Crystal; Symmetry; System; Theory; Remark; Result
YAG (Y3Al5O12); #230; Ir incorporated on the Y sublattice, under the most favourable growth conditions for the dopant, Δμ_Ir = 0 eV and Δμ_Y = -7.94 eV relative to the elemental phases; r²SCAN with HSE06 band edges; "the defect may not keep this charge in a larger cell; an unsure finite-size correction; not checked against measurements"; formation energy at the VBM for charge state +4 -1.32 eV
ordered Mg0.25Zn0.75Se; #215; Si at an interstitial site, ordered alloy, at the chemical-potential limit that minimizes the defect formation energy, μ_Si = 0 eV referenced to the element; r²SCAN with HSE06 band edges; "a lower state may be missing; an unsure finite-size correction; not checked against measurements"; formation energy at the VBM for charge state +3 0.84 eV
tetragonal BaTiO3; #99; Pt incorporated on the Ba sublattice, under the most favourable growth conditions for the dopant, Δμ_Pt = 0 eV and Δμ_Ba = -5.78 eV relative to the elemental phases; r²SCAN with HSE06 band edges; "the perfect host is probably unstable at 0 K; not checked against measurements"; "formation energy at the VBM for charge state +5 -3.12 eV; formation energy at the VBM for charge state +4 -2.15 eV; formation energy at the VBM for charge state +2 -0.25 eV; formation energy at the VBM for charge state +1 0.61 eV; formation energy at the VBM for charge state 0 2.01 eV; formation energy for EF in the middle of the band gap 2.01 eV"
GaAl3P4; P-43m; Ru on Ga's site, an ordered alloy, in the growth that favours it most, with chemical potentials relative to the elements of -0.7 eV for Ru and -0.37 eV for Ga; r²SCAN with HSE06 band edges; not checked against measurements; "formation energy at the VBM for charge state +2 1.85 eV; formation energy at the VBM for charge state +1 1.51 eV; formation energy at the VBM for charge state 0 2.64 eV; formation energy at the VBM for charge state -1 4.45 eV; formation energy at the VBM for charge state -2 6.69 eV; formation energy for EF in the middle of the band gap 2.64 eV"
cubic SrTiO3; -; Pt incorporated on the Sr sublattice, under the most favourable growth conditions for the dopant, Δμ_Pt = 0 eV and Δμ_Sr = -6.15 eV relative to the elemental phases; r²SCAN with HSE06 band edges; "not converged with the cell's size; an unsure finite-size correction; not checked against measurements"; formation energy at the VBM for charge state +6 -3.71 eV
ordered In0.25Al0.75As; #215; C incorporated on the As sublattice, chemically ordered alloy, growth conditions giving the lowest formation energy, Δμ(C) = 0 eV, Δμ(As) = -0.78 eV with respect to elemental C and As; r²SCAN with HSE06 band edges + a hydrogenic model with r²SCAN's band mass; not checked against measurements; formation energy at the VBM for charge state 0 2.34 eV
BN; F-43m; interstitial Pd, in the growth that favours it most, with chemical potentials relative to the elements of 0 eV for Pd; r²SCAN with HSE06 band edges; "a lower state may be missing; not checked against measurements"; formation energy at the VBM for charge state +1 16.59 eV
cubic Sc2O3; -; Re incorporated on the Sc sublattice, site 8a, first shell 6 × O at 2.12 Å on average, μi = μi(elemental); DFT-HSE06; "a hybrid suits this metal reservoir poorly; not checked against measurements"; "formation energy at the VBM for charge state 0 7.79 eV; formation energy at the VBM for charge state -1 13.04 eV; formation energy at the VBM for charge state -2 18.46 eV"
ordered Mg0.5Zn0.5Se; #115; Ru at an interstitial site, ordered alloy, at the chemical-potential limit that minimizes the defect formation energy, μ_Ru = 0 eV referenced to the element; r²SCAN+rVV10 with HSE06 band edges; "a lower state may be missing; an unsure finite-size correction; not checked against measurements"; formation energy at the VBM for charge state +3 0.91 eV
Zn4SeS3; P-43m; Sn on Se's site, an ordered alloy, in the growth that favours it most, with chemical potentials relative to the elements of 0 eV for Sn and -1.7 eV for Se; r²SCAN with HSE06 band edges; "an unsure finite-size correction; not checked against measurements"; "formation energy at the VBM for charge state +4 -0.56 eV; formation energy at the VBM for charge state +3 0.49 eV"
ordered Ga0.875Al0.125As; #216; Na incorporated on the Ga sublattice, ordered alloy, 24g site, 4 As nearest neighbours at a mean 2.46 Å, under the growth conditions most favourable to the defect, Δμ_Na = -0.85 eV, Δμ_Ga = -0.72 eV; r²SCAN with HSE06 band edges; "a lower state may be missing; not checked against measurements"; "formation energy at the VBM for charge state -1 3.12 eV; formation energy at the VBM for charge state -2 3.68 eV; formation energy for EF in the middle of the band gap 2.20 eV"
Mg3CdTe4; P-43m; La on Mg's site, an ordered alloy, in the growth that favours it most, with chemical potentials relative to the elements of -3.14 eV for La and -1.02 eV for Mg; r²SCAN+rVV10 with HSE06 band edges; not checked against measurements; "formation energy at the VBM for charge state +1 0.03 eV; formation energy for EF in the middle of the band gap 1.40 eV"